Task: estimate the r2SCAN+U result for CaLa2CrO6 in P-1.
Answer: shortest Cr–O distance 1.89 Å, shortest Ca–O distance 2.23 Å and shortest La–O distance 2.40 Å

Q: What does r2SCAN give for BaCaPa₂O₇ in I4̄m2?
A: The valence-band separation Ev1 − Ev2 is 0.00 eV.

Q: What does r2SCAN give for YNi₄Ga₂Al in R3̄m?
A: The elastic tensor component C11 is 244 GPa, the elastic tensor component C12 is 112 GPa, the elastic tensor component C13 is 82.3 GPa, the elastic tensor component C33 is 158 GPa, the elastic tensor component C44 is 56.6 GPa and the elastic tensor component C14 is -13.4 GPa.

Q: What does r2SCAN give for LiCdF₄ in P1̄?
A: The shortest Li–F distance is 1.86 Å, the F–F nearest-neighbor distance is 1.99 Å and the shortest Cd–F distance is 2.21 Å.

Q: What does r2SCAN + SOC give for C₁₂H₁₆F₆O₆ in P2₁2₁2?
A: The valence-band spin-splitting energy is 0.00 meV and the magnitude of the conduction-band spin splitting is 0.00 meV.

Q: What does r2SCAN give for Sr₂TiO(AsO₄)₂ in Cc?
A: The elastic tensor component C11 is 187 GPa, the elastic tensor component C12 is 57.5 GPa, the elastic tensor component C13 is 72.1 GPa, the elastic tensor component C22 is 193 GPa, the elastic tensor component C23 is 60.3 GPa and the elastic tensor component C33 is 116 GPa.

Task: estimate the r2SCAN result for Na₉Sn₄ in P6₃/mmc.
Answer: DOS at EF 0.30 per eV per atom

Q: What does r2SCAN+rVV10 shifted to the HSE06 gap give for C₁₉H₁₇NO₃ in P1̄?
A: The refractive index at 589 nm for light polarized at 37° to b is 1.59, the refractive index (589 nm, 34° from c) is 2.04 and the refractive index at 589 nm for light polarized at 39° to a is 2.27.